{"compound": "Cs2Mo3O9(SeO3)", "space_group": "P63", "system": "at 600 K", "method": "DFT-r2SCAN", "median speed (heat carriers along the worst direction) [km/s]": 1.6, "median lifetime (heat carriers along the worst direction) [ps]": 4.4}